Simulation summary

In5Al3P3As5 in No. 6, tellurium at the arsenic position (site 5 of 5), substitution level 1/10 by PET-OMat-S+D3(BJ) (machine-learned potential) => ΔE_sub 0.32 eV